Calculated properties

formula; symmetry; theory; volume [Å³/atom]
V-Cr-Ga compound VCr2Ga; P42/mmc, #131; DFT (r2SCAN); 14.1